Calculated properties

formula  space group  functional  result
C5H11KO8S  P21  r²SCAN+rVV10 shifted to the HSE06 gap  refractive index approximately perpendicular to (001) at a wavelength of 589 nm 1.60; index of refraction along b at a wavelength of 589 nm 1.61; index of refraction at 10° to the a-axis for a wavelength of 589 nm 1.62
ordered K1.5Na0.5BeF4  P-3m1, No. 164  r²SCAN  theoretical band-gap energy 7.9 eV
CsTlGeSeS2  C2/m, No. 12  r²SCAN+rVV10  mean Bader atomic volume of cesium 37.6 Å3; mean Bader atomic volume of thallium 32.8 Å3; mean Bader atomic volume of germanium 13.7 Å3; mean Bader atomic volume of selenium 37.5 Å3; mean Bader atomic volume of sulfur 32.0 Å3
Ga4Al2Bi  C2/m, No. 12  r²SCAN  V_zz(Ga) 5.17 ×10²¹ V/m²; η_Q(Ga) 0.56; absolute value of the nuclear quadrupole coupling constant of gallium 21.4 MHz; highest nuclear quadrupole resonance frequency of gallium 11.2 MHz; V_zz(Al) -2.02 ×10²¹ V/m²; η_Q(Al) 0.31
Cs4Na2BiSb  P-6m2, No. 187  r²SCAN+rVV10  absolute value of the nuclear quadrupole coupling constant of antimony 56.7 MHz; highest nuclear quadrupole resonance frequency of antimony 17.0 MHz
RbScHBP2O9  P-1, No. 2  r²SCAN  ΔH_f -2.7 eV atom⁻¹
Ti4Zn2O  Fd-3m  r²SCAN  reflectance at 450 nm 55 %; reflectance at 550 nm 54 %; reflectance at 633 nm 52 %; reflectance at 650 nm 52 %
C4H20MnN4O18V6  P-1, No. 2  r²SCAN+U+rVV10  net magnetization 0.1 Bohr magnetons per atom
Ba2Rh4BiSb3  P-4m2  r²SCAN  reflectance at 450 nm 36 %; reflectance at 550 nm 47 %; reflectance at 633 nm 48 %; reflectance at 650 nm 49 %
NbAgGa2  P4/mmm  r²SCAN  mean Bader atomic volume of niobium 15.6 Å3; mean Bader atomic volume of silver 17.8 Å3; mean Bader atomic volume of gallium 15.6 Å3
C14H14BrNO  P-1, No. 2  r²SCAN+rVV10  theoretical band-gap energy 2.1 eV
TlAgPuCl6  P-31c  r²SCAN+U  Pu-projected spin moment magnitude from a calculation with spin-orbit coupling 3.71 μ_B